We ran GGA-PBEsol on the (0001) surface of hcp Au [P63/mmc] (7.2 Å film) and found that its nearest-neighbor distance averaged over all atoms is 2.865 Å, its height difference between the highest and lowest nuclei in the film is 4.795 Å and its shortest nearest-neighbor distance is 2.865 Å.

When a (010)-oriented intermetallic IrAl₃ surface [C2/m] (8.7 Å thick film) is calculated with GGA-PBEsol, the nearest-neighbor distance averaged over all atoms is 2.575 Å, the height difference between the highest and lowest nuclei in the film is 7.439 Å and the shortest nearest-neighbor distance is 2.511 Å.

We ran GGA-PBEsol on the (11-20) surface plane of lithium copper aluminum arsenide (Li₂CuAlAs₂) [R3m] (8.3 Å thick film) and found that its nearest-neighbor distance averaged over all atoms is 2.438 Å, its height difference between the highest and lowest nuclei in the film is 6.899 Å and its shortest nearest-neighbor distance is 2.364 Å.

We ran GGA-PBEsol on a (001) film of AuAl (about 12 Å thick, with Ge for the outermost Al) and found that its nearest-neighbor distance averaged over all atoms is 2.575 Å, its thickness between the outermost atoms is 11.47 Å and its nearest-neighbor distance between a substituted site and the rest of the film is 2.637 Å.